amorphous phase of In-Ga-Zn-O with 4:1:1 cation stoichiometry, O atom (of a hydroxyl; neighbours Ga at 1.91 Å (which has 4 O), In at 2.28 Å (5 O), In at 2.61 Å (6 O); H at 0.970 Å; 0.97 Å from the defect) at interstitial H (charge -1; as a hydroxyl; nearest metals Ga at 2.4 Å, In at 2.7 Å, In at 2.7 Å, In at 2.9 Å and In at 3.1 Å) by LAK on r2SCAN geometries (remark: such values missed their lab check; a learned potential made the glass; metals trap two of the electrons, and in HSE06 such forms are almost never as stable as charge +1; includes a lasting rearrangement of the glass) => quadrupole coupling C_Q of ¹⁷O -7.02 MHz, field-gradient asymmetry η 0.69
amorphous Al2O3 on amorphous InGaZnO4, O atom (bonded to 1 H at 0.96 Å, 1 Ga at 2.17 Å, 1 Zn at 2.19 Å and 1 In at 2.28 Å; bonded to the added H; 1.0 Å into the amorphous InGaZnO4 from the interface) at an O vacancy with added H and F (charge +2; 0.1 Å into the amorphous Al2O3 from the interface) in a stack by r2SCAN ΔSCF on HSE06 geometries (remark: atoms' shifts narrowly missed their lab check; one small model of the interface; includes a wider rearrangement of the stack) => core-level O 1s binding-energy shift (relative to the same atom without the defect) 2.41 eV